GFN1-xTB (tight binding) run on GeSi2N4 (space group P2_1/m), (001) in-plane biaxial strain of -3% finished: mean electron mass = 0.89 m_e
DFT-PBE run on SnSi5C6 (space group C2), under 10 GPa pressure finished: mean electron mass = 0.29 m_e
AM05 run on AsSbSTe2, two-dimensional structure, biaxial in-plane strain ε = -1.5% finished: mean electron mass = 0.10 m_e
r2SCAN+D4 run on cubic lanthanum aluminate, (001) in-plane biaxial strain of -0.8% finished: mean electron mass = 0.53 m_e
DFT (LDA) run on GeSi5C6 (space group P31m), (10-10) in-plane biaxial strain of +0.5% finished: mean electron mass = 0.34 m_e
GLLB-SC run on ScYAl2O6 (space group P-3m1), -3% (0001) biaxial strain, out-of-plane dimension fixed finished: mean electron mass = 0.49 m_e
DFT (LDA) run on FePCl (space group Pmn2_1) finished: mean electron mass = 0.67 m_e
mBJ run on Ag2AlInTe4 (space group I-4) finished: mean electron mass = 0.16 m_e
DFT-PBE run on Ga2AlPAs2 (space group P3m1) finished: mean electron mass = 0.07 m_e
GLLB-SC run on ZrPtGe (space group F-43m) finished: mean electron mass = 0.87 m_e
DFT-PBEsol run on scandium tantalate (ScTaO4) (space group P-4m2) (remark: doubtful) finished: mean electron mass = 0.64 m_e
DFT-PBE run on GaNbO4 (space group Pmc21), +0.75% shear strain between [100] and [010] (remark: doubtful) finished: mean electron mass = 2.31 m_e